Simulation summary

Task: estimate the r2SCAN meta-GGA result for CGe2Sn3 [I-4m2] (+2% axial strain in the [001] direction).
Answer: lattice parameter a 4.047 angstrom, cell length c 17.78 angstrom, mass per unit volume 5.857 g/cm³, mean nearest-neighbor separation 2.468 angstrom, d_min(Sn–first shell) 2.338 angstrom and maximum distance from Sn to its first-shell neighbors 2.606 angstrom

Q: What does HSE06 hybrid DFT give for α-cristobalite GeO2 [P41212]?
A: The lattice parameter a is 5.091 angstrom, the cell length c is 7.227 angstrom and the mass per unit volume is 3.710 g/cm³.
Experiment gives it a = 4.99, c = 7.06 Å (α-cristobalite type). Experiment gives GeO2 (tetragonal, P42/mnm) a density of 6.239 g/cm³ (298 K).

Task: estimate the r2SCAN meta-GGA result for Ge6PbSi [I-4].
Answer: lattice parameter a 5.797 angstrom, cell length c 11.59 angstrom, mass per unit volume 5.722 g/cm³, mean nearest-neighbor separation 2.474 angstrom, d_min(Pb–first shell) 2.674 angstrom and maximum distance from Pb to its first-shell neighbors 2.674 angstrom

Task: estimate the HSE06 hybrid DFT result for Pb6SSe5 [C2/m] (biaxially strained by +0.5% in the (100) plane).
Answer: lattice parameter a 7.488 angstrom, b 13.09 angstrom, cell length c 7.557 angstrom, mass per unit volume 7.952 g/cm³, mean nearest-neighbor separation 3.041 angstrom and d_min(Se–first shell) 3.066 angstrom